crystal, symmetry, system, experiment, method, remark, formation enthalpy [eV per atom]
Cl2 P2 Sc1 Ta1, "P-6m2, hexagonal", -, -, r2SCAN+D3(BJ), -, -0.52
N2 Nb1 Zr1, "P4/mmm, tetragonal", -, -, PET-OMAD-S (machine-learned potential), -, -1.56
Ir3 Mn4 Rh1 Si4, "Pm, monoclinic", -, -, GGA-PBE, -, -0.55
Ba1 Cl1 P1, "I4mm, tetragonal", -, -, PET-OMat-S (machine-learned potential), -, -1.01
CdZn2O3, Cm, -, -, r²SCAN, doubtful: it includes the strain energy of another functional's geometry, -1.45
Cr1 Te4 V1, "P2/m, monoclinic", -, -, DFT-LDA, doubtful: it includes the strain energy of another functional's geometry, -0.15
Hg2 S1 Se1, "P3m1, trigonal", -, -, TPSS, doubtful: it includes the strain energy of another functional's geometry, -0.14
Hg1 Mg2 S3, "P3m1, trigonal", -, -, GGA-PBE, doubtful: it includes the strain energy of another functional's geometry, -0.97
Mo1 Se4 Ti1, "P-6m2, hexagonal", -, -, DFT-LDA, doubtful: it includes the strain energy of another functional's geometry, -0.86
Ge2 Sn1 Zr1, "P-4m2, tetragonal", -, -, RPBE, -, 0.23
Mo1 O6 W1, "P4mm, tetragonal", -, -, rSCAN, doubtful: it includes the strain energy of another functional's geometry, -2.21
Al2 N7 P1 Sb6, "Cm, monoclinic", -, -, GGA-PBE, -, 0.23
O6 S1 V2, "P4_2/mnm, tetragonal", -, -, PBE+U, -, -1.80
ZrNbTi2Si4, Pmm2, -, -, DFT-LDA, doubtful: it includes the strain energy of another functional's geometry, -0.55
MgGe2SnTe5, P3m1, -, -, DFT-LDA, doubtful: it includes the strain energy of another functional's geometry, -0.23
zeta-Ta4C3, R-3m, -, -, GGA-PBE, doubtful: it includes the strain energy of another functional's geometry, -0.67
Au1 Li2 Ti1, "P4/mmm, tetragonal", -, -, PET-OMat-S (machine-learned potential), -, -0.04
Mg2SnSiO6, R3, -, -, DFT-LDA, doubtful: it includes the strain energy of another functional's geometry, -2.73
Br1 K2 Na2 P1, "P4mm, tetragonal", -, -, DFT-LDA, -, -0.93
Ba1 P2 Pd2, "I4/mmm, tetragonal", initial space group C2/m, -, MACE-MPA-0 (machine-learned potential), -, -0.77
As2 B1 In1, "P3m1, trigonal", -, -, DFT-LDA, -, 0.28
Ruddlesden–Popper Ba3Zr2O7, -, -, -, SCAN, doubtful: it includes the strain energy of another functional's geometry, -3.53
Cd3 Pt1 Se3 Te1, "P4/mmm, tetragonal", -, -, GGA-PBEsol, -, -0.26
Mg4 Nb1 Sb4 Sc2 V1, "C222, orthorhombic", -, -, GGA-PBEsol, -, -0.10
Co1 In2 Ni1, "P4/mmm, tetragonal", -, -, BLYP, doubtful: it includes the strain energy of another functional's geometry, 0.24
half-Heusler MgAuSn, "F-43m, cubic", -, -, GGA-PBE, -, -0.45
antimony trisulfide, "Pnma, orthorhombic", -, formation enthalpy -35.7 kcal/mol (291 K), PET-MAD-S 1.6+D3(BJ) (machine-learned potential), -, -0.39
Mn1 O4 Tl4, "P-1, triclinic", -, -, PBE+U, -, -1.05
Pt6 Si2 Ti1, "P-6, hexagonal", -, -, GGA-PBEsol, -, -0.66
wurtzite beryllium sulfide, -, -, BeS (F-43m): formation enthalpy -234 kJ/mol (298 K), SevenNet-0 (machine-learned potential), -, -1.07
Co3 In2 Te2, "R-3m, rhombohedral", -, -, GGA-PBE, doubtful: it includes the strain energy of another functional's geometry, 0.06
Si2 Ti1 Zr1, "P2_1/m, monoclinic", -, -, GGA-PBEsol, doubtful: it includes the strain energy of another functional's geometry, -0.90